Computed values

Task: estimate the DFT (r2SCAN) result for BePb3Sn2Te6 (C2/m, #12).
Answer: mean distance from the Be site to its 6 nearest neighbours 2.905 Å